Crystal & Space group & Functional & Result \\
\hline
AgCu2PdCl8 & P2/m & r²SCAN+U+rVV10 & formation energy relative to the convex hull 48 meV/atom; mass density 3.82 g/cm^3 \\
C4H16N2O8S2Zn & C2/m & r²SCAN+rVV10 & mean N Bader volume 10.5 Å^3; mean H Bader volume 5.4 Å^3; mean Zn Bader volume 10.2 Å^3; mean C Bader volume 9.2 Å^3; mean O Bader volume 16.5 Å^3; mean S Bader volume 3.6 Å^3 \\